First-principles data

a-Al2O3 (7.2 OH/nm²), surface O atom (bonded to 3 Al, and to Ta of the adsorbate; 1.7 Å below the adsorbate-free surface's top heavy atom) beside intact adsorbed TaF5, coverage 0.90 per nm² by r²SCAN+rVV10 (remark: one small patch, and a learned potential made the glass; the surface is metastable, as it has a lower form; a bond of the surface opens) => shortest O–Al bond length 1.87 Å, maximum O–Al bond length 2.02 Å, O(surface)-Ta(adsorbate) bond distance 2.21 Å